According to PBEsol with the coupling to phonons, PaRh6As4 (space group P-6m2, hexagonal) has an electronic heat capacity coefficient γel of 27.70 mJ/(mol K²).